First-principles data

Within rev-vdW-DF2, CMoNTi3 (#44) (remark: doubtful: it includes the strain energy of another functional's geometry) is found to have an enthalpy of formation of -0.90 eV per atom.
Within PBEsol, OPYZn (#129) is found to have an enthalpy of formation of -1.91 eV per atom.
Within PET-MAD-S 1.6+D3(BJ) (machine-learned potential), LaFI2 (P63/mmc) is found to have an enthalpy of formation of -2.92 eV per atom.
Within rev-vdW-DF2, BaGa2Se2Te2 (Cccm) is found to have an enthalpy of formation of -0.96 eV per atom.
Within PBEsol, GeMgP4SiZn (#82) is found to have an enthalpy of formation of -0.29 eV per atom.
AsBiO4Y4 (#65) was studied in r2SCAN, where its enthalpy of formation equals -2.95 eV per atom.
B6ScTi2 (#191) was studied in PBEsol, where its enthalpy of formation equals -1.04 eV per atom.
Within BLYP, CoSnZn2 (#194) (remark: doubtful: it includes the strain energy of another functional's geometry) is found to have an enthalpy of formation of 0.16 eV per atom.
Within LAK, BaAgC2 (P4/mmm) (remark: doubtful: it includes the strain energy of another functional's geometry) is found to have an enthalpy of formation of 1.64 eV per atom.
Within LDA, CoTi3 (#194) (remark: doubtful: it includes the strain energy of another functional's geometry) is found to have an enthalpy of formation of -0.05 eV per atom.
CNbRuZr (#186) was studied in r2SCAN, where its enthalpy of formation equals -0.50 eV per atom.
Within rSCAN, Al2AsSb (I-42d) (remark: doubtful: it includes the strain energy of another functional's geometry) is found to have an enthalpy of formation of -0.44 eV per atom.
Within r2SCAN+SOC, theta-Al2Cu is found to have an enthalpy of formation of -0.16 eV per atom. In the lab, it shows a formation enthalpy of -40.2 kJ/mol (θ).
Within r2SCAN+SOC, ordered W0.6Mo0.4C (#187) is found to have an enthalpy of formation of -0.21 eV per atom.
Nb2Mo4IrAl (Pm) was studied in PBEsol, where its enthalpy of formation equals -0.22 eV per atom.
Sc2Co4BCSi2 (Amm2) was studied in LDA, where its enthalpy of formation equals -0.72 eV per atom.